{"compound": "stannite Cu₂ZnSiTe₄", "space_group": "I4̄2m, no. 121", "method": "HSE06", "theoretical widest gap near the Fermi level [eV]": 1.039, "theoretical gap between filled and empty levels [eV]": 1.039, "experiment": "band gap = 1.47 eV (tetragonal)"}